Simulation summary

At the r2SCAN molecular dynamics level, the recoil ejection of GeBr2 from the surface of initially bare Ge(100), with buckled dimers (p(2×2)), then modified (added Br: 12.5 per nm²) (kick along the outward normal to the group GeBr2 as a whole, which has 2 Ge-Ge bonds to the surface and whose Ge lies 1.57 Å below the highest atom, 1.28 nm² cell at 0 K, one trajectory after a recoil of 3.29 eV) shows a magnetic moment within the GeBr2's atomic spheres (at 410.79 fs) of 0.02 μB, a magnetic moment within the GeBr2's atomic spheres (at 500.79 fs) of 0.00 μB, a magnetic moment within the GeBr2's atomic spheres (at 590.79 fs) of 0.00 μB and a magnetic moment within the GeBr2's atomic spheres (at 686.79 fs) of 0.00 μB.

At the ωB97M-V/C-PCM//B3LYP-D4 level, Si–Ge bond scission in aqueous SiH(GeH3)2-GeH3, a molecular model of SiGe, by H2O with the aid of NH3 (reactants plus 3 explicit H2O, etchant conc. 1 M, direct non-adduct route) (remark: this method missed its lab check) shows a Gibbs energy of the reactant complex relative to the separated reactants (25 °C) of 45.6 kJ/mol, a Gibbs energy of the first transition state relative to the separated reactants (Si-O forms, Si-Ge breaks and H transfer, 25 °C) of 86.1 kJ/mol, a Gibbs energy of the intermediate relative to the separated reactants (with the bond broken and a new group on the center, 25 °C) of 68.9 kJ/mol, a Gibbs energy of the second transition state relative to the separated reactants (H transfer, 25 °C) of 69.6 kJ/mol and a Gibbs energy of the product complex relative to the separated reactants (25 °C) of -7.7 kJ/mol.

According to r2SCAN+rVV10//rev-vdW-DF2, the reaction Al(CH3)3Cl* + MoCl4* → Al(CH3)2Cl* + Mo(CH3)Cl4* on Mo(111) (remark: the same calculation in rev-vdW-DF2 missed its lab check; the path may rise further; the barrier may be far too high, as the path may not begin at the reactant's lowest pose; only an estimate, as no saddle converged; further bonds break past the saddle) has an activation barrier from the separately adsorbed reactants of 0.58 eV.

At the r2SCAN with HSE06 band edges level, Br incorporated on the F sublattice in beta-YF3 (at the 4c position surrounded by 3 Y and 8 F atoms at 2.63 Å on average, optimal growth conditions for incorporation there, with Br and F chemical potentials of -2.82 and -5.93 eV referenced to the pure elements) (remark: not checked against measurements) shows a formation energy with Fermi level at valence band top (charge -4) of 40.24 eV and a formation energy with Fermi level in mid gap of 2.21 eV.

According to PW6B95-D3(BJ)//ωB97X-D3(BJ), the Ta(CH3O)5···OH pre-reaction complex for gas-phase abstraction leading to Ta(CH3O)4(HCHO) + H2O (in the doublet electronic state) (remark: not checked against measurements) has an enthalpy at 298 K relative to the separated reactants of -105.8 kJ/mol.

At the PBEsol ΔSCF on r2SCAN+rVV10 geometries level, a surface O atom (bonded to 3 Al, and to Al of the adsorbate; 1.2 Å below the adsorbate-free surface's top heavy atom) beside reacted AlMe3 (split into C2H6Al (on Al and O) and CH3 (on Al)) on Al2O3(1-102) (α phase, hydroxylated, terminal OH: 4.1 nm⁻², bridging OH: 4.1 nm⁻²) (0.82 nm⁻² coverage) (remark: its lab check passed, but had no case like this; other products may be lower) shows a core-level O 1s binding energy (from the vacuum level of the adsorbate-free surface, calibrated to one measured line) of 536.15 eV and a core-level O 1s binding-energy shift (relative to the substrate's own line) of 0.28 eV.

At the LAK on r2SCAN geometries level, an O atom (bonded to 2 In and 1 Ga; 3.87 Å from the defect) at an O vacancy (charge +2; the missing O was bonded to 4 In; nearest metals In at 2.2 Å, In at 2.4 Å, In at 2.7 Å, In at 2.8 Å and In at 3.5 Å) in amorphous 10:1:1 indium-gallium-zinc oxide (remark: such values missed their lab check; a learned potential made the glass) shows a quadrupole coupling C_Q of ¹⁷O of -2.70 MHz.

At the HSE06 level, the Ti–F complex (Ti(Hf)–F(O)) in ordered Hf0.5Zr0.5O2 (Pc) (alloy with ordered site occupancies, energetically preferred defect structure taken separately for each charge) (remark: not checked against measurements) shows a lowest principal value of the elastic dipole (positive if it expands the crystal) (charge +1, Fermi level at the valence band top) of -10.1 eV, a middle principal value of the elastic dipole (positive if it expands the crystal) (charge +1, Fermi level at the valence band top) of -4.8 eV and a highest principal value of the elastic dipole (positive if it expands the crystal) (charge +1, Fermi level at the valence band top) of -0.3 eV.

According to RPBE, an ordered alloy with P on 1 of 16 W sites in W (Im-3m) (neutral W15P cell of symmetry Pm-3m, in tension along [100], other stresses relaxed) (remark: not checked against measurements; earlier instabilities weren't tested) has an ideal tensile strength (first peak of the true stress) of 22.0 GPa, an engineering tensile strain at the peak stress of 13.3 % and a change in the ideal tensile strength from the pure host's of -19.8 %.

According to PBEsol ΔSCF on r2SCAN+rVV10 geometries, a surface Cu atom (bonded to 8 Cu, and to Cl and Zr of the adsorbate; 0.1 Å above the adsorbate-free surface's top heavy atom; one of 4 alike) beside intact adsorbed ZrCl4 on clean Cu(100) surface (0.99 nm⁻² coverage) (remark: its lab check passed, but had no case like this) has a core-level Cu 2p3/2 binding energy (from the Fermi level, calibrated to one measured line) of 932.51 eV and a core-level Cu 2p3/2 binding-energy shift (relative to the substrate's own line) of -0.30 eV.

According to RPBE on rescaled r2SCAN geometries, an additional Ar atom in a-Ru50Ta50 (in one cell, at the highest saddle of the easiest endless path, with nearby atoms Ru 2.32, Ta 2.34, Ru 2.39, Ta 2.70 Å away, without zero-point energy) (remark: not checked against measurements; a most stable site has a host atom moved to another place, and a lower one may have been missed; for H in metallic glasses such barriers are mostly above the measured ones; a learned potential made the glass) has an activation energy of diffusion of 2.39 eV.

At the PBEsol on r2SCAN+rVV10 geometries level, a free-standing Hf0.5Zr0.5O2 slab (parent phase: polar orthorhombic Pca21, orientation: (010), cation layers: 6) (polar axis c, Hf and Zr in alternate planes, 2×1 cell, bare, doped with 1 Sr for Hf and 1 O vacancy per 53 Å² cell, dopants in the outermost cation layer) (remark: the same calculation in r2SCAN+rVV10 missed its lab check; includes a lasting rearrangement of the host with the dopants in the middle; includes a rearrangement of a face with the dopants in the middle) shows a segregation energy from the film's middle (negative if favorable) of -1.032 eV per Sr.

According to HSE06, the Y–Sc complex (Y(Hf)–Sc(Hf)) in monoclinic HfO2 (charge -1, spin 1/2, about C1 symmetry, nucleus: Sc with 7 O at 2.06 to 2.26 Å, part of the defect, 2.15 Å from the atom with the most spin) (remark: transition-metal guests' couplings missed their lab check; this charge is never the stable one) has a principal ⁴⁵Sc hyperfine value (smallest in size) of -12.1 MHz, a principal ⁴⁵Sc hyperfine value (middle in size) of -13.1 MHz, a principal ⁴⁵Sc hyperfine value (largest in size) of -13.6 MHz and a core-polarization part of the isotropic ⁴⁵Sc hyperfine coupling of 1.54 MHz.

At the r2SCAN with semicore states level, an In atom (bonded to 5 O at 2.11 to 2.21 Å) in amorphous In-Zn-O with In:Zn = 5:1 (quenched structure 7, no defects) (remark: such values missed their lab check, which had only other elements; a learned potential made the glass) shows a quadrupole coupling C_Q of ¹¹⁵In of -135 MHz.

According to r2SCAN, a Ga atom (bonded to 4 O; 3.84 Å from the defect) at interstitial H (charge +1; as a hydroxyl; nearest metals Ga at 2.4 Å, In at 2.6 Å, Ga at 2.7 Å, Ga at 2.9 Å and Ga at 3.0 Å) in amorphous In-Ga-O with In:Ga = 1:5 (remark: not checked against measurements; a learned potential made the glass; without the cell's charged background, about 0.2 eV higher per unit of positive charge; with the core hole its sign may differ) has an initial-state Ga 1s binding-energy shift (relative to its element's mean in the defect-free film) of -0.24 eV and an initial-state Ga 1s binding-energy shift (relative to the same atom without the defect) of -0.01 eV.

According to HSE06, C on O's site in monoclinic ZrO2 (P21/c) (on the O site with 3 Zr neighbours at a mean 2.09 Å, net spin 2 μB at charge +2 and 1 μB at charge +1, in a metastable form at charge +2) (remark: one charge is never the lowest (negative U); such values missed their lab check) has a relaxation energy (charge +2, from the geometry of charge +1) of 1.01 eV, a Huang Rhys factor (charge +2, from the geometry of charge +1) of 24, an effective phonon energy (charge +2, along the +2/+1 configuration coordinate) of 36 meV, a relaxation energy (charge +1, from the geometry of charge +2) of 0.97 eV, a Huang Rhys factor (charge +1, from the geometry of charge +2) of 22 and an effective phonon energy (charge +1, along the +2/+1 configuration coordinate) of 37 meV.

According to r2SCAN+rVV10, a gain peak (mostly the bend of NH bonded to two Si; the higher in wavenumber of 2 such) in the infrared difference spectrum (after less before, reacting groups only, field normal to the surface, 20 cm-1 line width) of the step N-H* + B2H6 → N-B2H5* + H2 on β-Si3N4(0001) with 6.0 NH2 and 6.0 NH per nm² (1.5 nm² cell) (remark: such values missed their lab check in r2SCAN+rVV10; the product may have lower forms) has a harmonic wavenumber of 1239 cm-1.

According to r2SCAN+rVV10, the reaction SnH4(g) → SnH3* + H* (dissociative adsorption) at two top atoms that face each other across a trough (bare Si and bare Si) on otherwise H-covered Si(110) (1.25 nm² cell) has a zero-point correction to the adsorption energy before reaction of 0.01 eV and a zero-point correction to the reaction energy (from the separated reactants to the product) of 0.08 eV.

According to rev-vdW-DF2, Sn substituted for one Si atom 5.4 Å below the Si-terminated C49-TiSi2(021) surface (lattice parameters a < c < b) (remark: this method missed its lab check on pure metals; the real surface would probably be partly covered by its own adatoms) has a substitution energy (Sn taken from solid α-Sn, Si returned to solid Si) of 1.49 eV.

At the PBEsol ΔSCF on HSE06 geometries level, a C atom (bonded to 2 H at 1.08 to 1.10 Å and 2 Si at 1.94 to 1.98 Å; bonded to the added H; 0.7 Å into the amorphous SiO2 from the interface at the Si face (0001) of 4H-SiC) at interstitial H (charge 0; spin moment 1 μB; 1.1 Å into the amorphous SiO2 from the interface at the Si face (0001) of 4H-SiC) in a stack of nitrided 4H-SiC/SiO2 stack with (0001) and (000-1) interfaces (remark: atoms' shifts narrowly missed their lab check; one small model of the interface) shows an initial-state part of the C 1s shift (relative to the same atom without the defect) of -0.86 eV and a final-state (screening) part of the C 1s shift (relative to the same atom without the defect) of 0.50 eV.

At the r2SCAN level, InGaZnO4 (R3m) with Te on 11.1% of the In sites (1.4×10²¹ cm⁻³) (crystal with Ga and Zn in separate layers, periodic array of neutral dopants, at the undoped r2SCAN lattice, site symmetry m, no spin-orbit coupling) (remark: not checked against measurements; another form is close in energy, and other methods may prefer it) shows a mean energy of the Te p level in the conduction band (above the valence band edge) of 4.96 eV, a bottom of the Te p level in the conduction band (above the valence band edge) of 4.10 eV, a top of the Te p level in the conduction band (above the valence band edge) of 5.64 eV, a filling of the Te p level in the conduction band of 0.0 % and a share on Te of the Te p level in the conduction band of 32 %.

According to r2SCAN, Au incorporated on the Cd sublattice in CdTe (defect charge of -1) (remark: such values missed their lab check, which had only other elements) has an initial-state Te 3d binding-energy shift from the perfect crystal (mean over 3 atoms 2.7 Å from the defect's centre) of -0.35 eV, an initial-state Te 3d binding-energy shift from the perfect crystal (one atom 2.8 Å from the defect's centre) of -0.35 eV and an initial-state Cd 3d binding-energy shift from the perfect crystal (mean over 12 atoms 4.6 Å from the defect's centre) of -0.30 eV.

At the PW6B95-D3(BJ)//ωB97X-D3(BJ) level, the gas-phase abstraction Co(Me-amd)2 + H → Co(CH3NC(CH2)NCH3)(Me-amd) + H2 (Me-amd: N,N'-dimethylacetamidinate) (remark: the same calculation in ωB97M-V missed its lab check on transition metals' reaction enthalpies; a ground state's spin is unsure) shows a reaction enthalpy at 298 K of -26.9 kJ/mol.

According to r2SCAN, a Ga atom (neighbours O at 1.85, 1.87, 1.87 and 1.90 Å; nearest metal Ga at 3.09 Å; 2.34 Å from the defect) at an O vacancy (charge +2; the missing O was bonded to 1 In and 2 Ga; nearest metals Ga at 2.0 Å, Ga at 2.3 Å, In at 2.5 Å, Ga at 2.9 Å and Ga at 3.1 Å) in amorphous In-Ga-O with In:Ga = 1:2 (remark: such values missed their lab check; a learned potential made the glass) has a quadrupole coupling C_Q of ⁷¹Ga of 34.4 MHz and a field-gradient asymmetry η of 0.12.

According to LC-ωPBE-D3(BJ)/SMD//B3LYP-D4, Si–O bond cleavage in Si(OSiH3)F2-OSiH3 (a cluster model of SiO2) by H3PO4 in aqueous solution (no further explicit solvent waters, etchant at 1 M, associative pathway) (remark: this method missed its lab check) has a Gibbs energy of the reactant complex relative to the separated reactants (25 °C) of 26.3 kJ/mol, a Gibbs energy of the first transition state relative to the separated reactants (Si-O forms, 25 °C) of 44.6 kJ/mol, a Gibbs energy of the intermediate relative to the separated reactants (adduct, 25 °C) of 34.1 kJ/mol, a Gibbs energy of the second transition state relative to the separated reactants (Si-O breaks and H transfer, 25 °C) of 57.1 kJ/mol and a Gibbs energy of the product complex relative to the separated reactants (25 °C) of 38.7 kJ/mol.

According to PBEsol, a random distribution of Ni on the Si sublattice of Ni2Si (Pnma) (defect concentration 19% on the Si sublattice, 6.2 per 100 sites overall, FM starting configuration) has a mean size of an atom's magnetic moment of 0.00 μB and a largest size of an atom's magnetic moment of 0.04 μB.

At the RPBE level, one adsorbed platinum atom at a step with a triangular microfacet (B type) on the (0001) surface of titanium (remark: the same calculation in r2SCAN+rVV10 missed its lab check on metal adatoms) shows an adsorption energy at the step's foot, from the free atom (negative if bound) of -6.831 eV.

According to rev-vdW-DF2, an ordered monolayer of the sulfonic acid C4H10O3S (R-SO3H → RSO3* + H*, R = butyl, H* on a surface anion) on bare tetragonal SrTiO3(001), SrO-ended (2.2 molecules per nm², 2 per cell) (remark: this kind of calculation missed its lab check; such tilts were far too large) has a mean tilt of the tails from the surface normal of 90.5 degrees.

According to RPBE//r2SCAN+rVV10, the etch step (*O)3Si(OH) + HF(g) + NH3(g) → (*O)2SiF(OH) + *OH + NH3(g) (HF breaking the Si-O back bond, with NH3 as the proton's relay) on a-SiO2 with a free-OH surface coverage of 1.4 groups/nm² (at the Si atom initially coordinated to four O atoms at 1.62, 1.63, 1.65 and 1.66 Å, breaking the 1.66 Å bond, 1.45 nm² supercell) (remark: r2SCAN+rVV10 missed its lab check on barriers; a higher saddle may lie on the way; one patch of a glass that a learned potential made; one site of one small amorphous model; the saddle covers only a later part of the step; the saddle covers only part of the step; the saddle may be that of another motion; the surface is metastable, as it has a lower form) has a reverse barrier (from the adsorbed products) of 1.35 eV.

According to r2SCAN, Ti substituting for Si at the coincidence interface of Si-terminated CoSi2(111) with Si-terminated 3C-SiC(111) (substituting on the most open Si site, one solute atom per 1.10 nm², matched at 9:13 surface cells, rotated by 13.9°, SiC strained by 1.5% and 1.5%) (remark: not checked against measurements; an idealized interface, with no sites tried inside the SiC) has a segregation energy from a substitutional site in bulk CoSi2 (negative if bound) of 1.13 eV.

At the r2SCAN+rVV10//rev-vdW-DF2 level, the reaction Al(CH3)Cl2* → AlCl2* + CH3* on Al-terminated D023-ZrAl3(110) (remark: the same calculation in rev-vdW-DF2 missed its lab check; the top lies below the separated reactants or products) shows an activation barrier from the adsorbed reactant of 0.30 eV and an energy of the transition state relative to the gas-phase reactant of -1.74 eV.

At the harmonic transition-state theory on RPBE//rev-vdW-DF2 level, the reaction RhCp(CO)2* + O* → Rh(cyclo[CCHCHCHCH])(CO)2* + OH* on Rh(100) (remark: an adsorbate's ring lies on the surface, and has nearly left its metal) shows a log10 of the forward rate constant in s⁻¹ (200 °C, per site at unit coverages) of 4.3, a log10 of the forward rate constant in s⁻¹ (300 °C, per site at unit coverages) of 5.8, a log10 of the forward rate constant in s⁻¹ (400 °C, per site at unit coverages) of 6.9 and a log10 of the backward rate constant in s⁻¹ (300 °C, per site at unit coverages) of -1.3.